Calculated properties

formula & space group & theory & result \\
\hline
ZnCd$_4$STe$_4$ & R3m & DFT-PBEsol & elastic stiffness constant C$_{33}$ 78.03 GPa; elastic stiffness constant C$_{44}$ 13.68 GPa; Poisson's ratio (Voigt–Reuss–Hill average) 0.342; longitudinal wave speed c$_L$ in a polycrystal 3.417 km/s; aggregate shear-wave velocity V$_S$ 1.674 km/s; Debye temperature from elastic constants 178.4 K \\
In$_3$Zr$_4$ & P6/mmm & HSE03 & elastic stiffness constant C$_{33}$ 198.5 GPa; elastic stiffness constant C$_{44}$ 72.57 GPa; Poisson's ratio (Voigt–Reuss–Hill average) 0.204; longitudinal wave speed c$_L$ in a polycrystal 5.196 km/s; aggregate shear-wave velocity V$_S$ 3.167 km/s; Debye temperature from elastic constants 371.1 K \\
Mo$_3$CrZrTi & R3m & DFT-PBEsol & elastic stiffness constant C$_{33}$ 276.3 GPa; elastic stiffness constant C$_{44}$ 54.68 GPa; Poisson's ratio (Voigt–Reuss–Hill average) 0.362; longitudinal wave speed c$_L$ in a polycrystal 5.919 km/s; aggregate shear-wave velocity V$_S$ 2.749 km/s; Debye temperature from elastic constants 363.4 K \\
GaScY & P4/nmm & DFT-PBEsol & elastic stiffness constant C$_{33}$ 97.31 GPa; elastic stiffness constant C$_{44}$ 26.69 GPa; ħω_p (directional average) 2.403 eV; unscreened plasma energy in the basal plane 2.458 eV; bare c-axis plasma frequency ω$_p$,c 2.290 eV; (ρλ)_avg over directions 15.62 10⁻¹⁶ Ω m² \\
CdMgO$_2$ & R$\bar{3}$m & DFT-PBEsol & elastic stiffness constant C$_{33}$ 272.4 GPa; elastic stiffness constant C$_{44}$ 59.97 GPa; Poisson's ratio (Voigt–Reuss–Hill average) 0.297; longitudinal wave speed c$_L$ in a polycrystal 6.218 km/s; aggregate shear-wave velocity V$_S$ 3.342 km/s; Debye temperature from elastic constants 496.6 K \\